Computed values

Compound	Space group	System	Theory	Remark	Result
ZnSiN2	R-3m	on the lattice of ZnCN2	HSE	-	electronic density of states near the Fermi level (within about 0.2 eV) 0.074 states/eV per atom
Bi2S2Te	R3m	-	optPBE-vdW	doubtful	harmonic mean of the directional hole effective masses 0.995 m_0
CuFe8Pt	Cmmm	-	GGA-PBEsol	-	formation energy from the elements 0.02 eV per atom
Ga6K	Pm-3m	-	HSE	doubtful	electronic density of states near the Fermi level (within about 0.2 eV) 0.325 states/eV per atom